First-principles data

Formula	Space group	System	Method	Remark	Volume per atom [A^3/atom]
Na2AlNiO4	P2/m, No. 10	at 4 GPa	MACE-MPA-0+D3(BJ) (machine-learned potential)	not the ground state	9.4
CdHfNbC	P2/m, No. 10	-	DFT-PBEsol	-	16.1